B2GP-PLYP-D3(BJ)//ωB97X-D3(BJ) predicts that gaseous Ir(NH3)⁺ (triplet, cation of: ammineiridium) (remark: the singlet is spin-contaminated, so the true gap is probably about twice this) has an electronic energy of the singlet relative to the triplet of 0.25 eV.
ωB97M-V//ωB97X-D3(BJ) gives gaseous TiCp(NH2)2⁻ (triplet, anion of: diamido(cyclopentadienyl)titanium) (remark: the singlet is spin-contaminated, so the true gap may differ much) an electronic energy of the singlet relative to the triplet of 0.17 eV.
ωB97M-V//ωB97X-D3(BJ) predicts that gaseous PtOF⁺ (triplet, cation of: fluorooxoplatinum) (remark: the singlet is spin-contaminated, so the true gap is probably about twice this) has an electronic energy of the singlet relative to the triplet of 0.17 eV.
r²SCAN-D4//ωB97X-D3(BJ) gives gaseous NMe2⁺ (triplet, cation of: dimethylaminyl radical) (remark: a ground state's spin is unsure; the ion is taken intact, though it has a lower isomer) an electronic energy of the singlet relative to the triplet of 0.29 eV.